DFT results

When the aqueous-phase Ge–Ge cleavage reaction of GeH2(GeH3)-GeH3 (a cluster model for Ge) with HF (explicit solvation by 3 extra waters, 1 molar etchant, direct channel, not via an adduct) is calculated with DLPNO-CCSD(T)/CBS//B3LYP-D4 plus ωB97M-V/SMD solvation (remark: this method missed its lab check), the reactant-complex free energy at 25 °C, referenced to the free reactants is 27.2 kJ mol⁻¹, the transition-state free energy relative to infinitely separated reactants at 25 °C (Ge–F bond forms as Ge–Ge bond breaks, with 4 H transfers) is 179.1 kJ mol⁻¹ and the Gibbs energy ΔG of the post-reactive complex relative to the reactants at infinite separation (25 °C) is 41.9 kJ mol⁻¹. We ran ωB97M-V/SMD//B3LYP-D4 on the aqueous oxidation of the Si-Si bond of SiH3-SiH3 (a cluster model of silicon) by peracetic acid (3 further explicit waters, etchant at 1 mol/L, one-step oxidation) (remark: this method missed its lab check) and found that its reactant-complex free energy at 25 °C, referenced to the free reactants is 23.6 kJ mol⁻¹, its Gibbs energy of the transition state relative to the separated reactants (2 Si-O bonds form, Si-Si breaks, O-O breaks and H transfer, 25 °C) is 117.0 kJ/mol and its Gibbs energy ΔG of the post-reactive complex relative to the reactants at infinite separation (25 °C) is -482.7 kJ mol⁻¹. We ran PBE0-D3(BJ)/SMD//B3LYP-D4 on the aqueous oxidation of the Si-Sb bond of SiH2(OH)-SbH2 (a cluster model of antimony-doped silicon) by HO2⁻ (extra explicit H2O: 3, etchant: 1 mol/L, reaction type: multistep oxidation) (remark: this method missed its lab check) and found that its reactant-complex free energy at 25 °C, referenced to the free reactants is -14.8 kJ mol⁻¹, its activation free energy from the separated reactants to the first transition state (Si–O bond formation) at 25 °C is 25.4 kJ mol⁻¹, its Gibbs energy of the addition intermediate at 25 °C measured from the isolated reactants is -6.3 kJ mol⁻¹, its relative free energy ΔG of transition state 2 (Sb–O formation with rupture of Si–Sb and O–O) at 25 °C with the separated reactants taken as zero is 13.0 kJ mol⁻¹ and its Gibbs energy ΔG of the post-reactive complex relative to the reactants at infinite separation (25 °C) is -402.0 kJ mol⁻¹. When the splitting of the Zn(OH)(H2O)2-OSn(OH)3 cluster at its Zn-O linkage by HF2⁻ in aqueous medium (model for IGZO, ITO and other In, Ga, Zn or Sn oxides) (with 3 extra explicit water molecules and 1 M etchant, route where the new group first attaches to the metal) is calculated with PBE0-D3(BJ)/SMD//B3LYP-D4 (remark: this method missed its lab check; includes the metal's uptake of water; the metal may hold too few waters; forms with a further bridge, which can be much lower, were left out), the reactant-complex free energy at 25 °C, referenced to the free reactants is -83.3 kJ mol⁻¹, the activation free energy from the separated reactants to the first transition state (Zn–F bond formation) at 25 °C is -72.9 kJ mol⁻¹, the Gibbs free energy of the first intermediate (bond intact, new non-water ligand on the metal) relative to the separated reactants at 25 °C is -108.5 kJ mol⁻¹, the G_rel(TS2) at 25 °C (Zn–F bond making, isolated reactants = 0) is -87.4 kJ mol⁻¹, the Gibbs free energy of the second intermediate (bond intact, new non-water ligand on the metal) relative to the separated reactants at 25 °C is -103.4 kJ mol⁻¹ and the TS3 free energy vs. free reactants (Zn-O bond rupture, 25 °C) is -69.6 kJ mol⁻¹.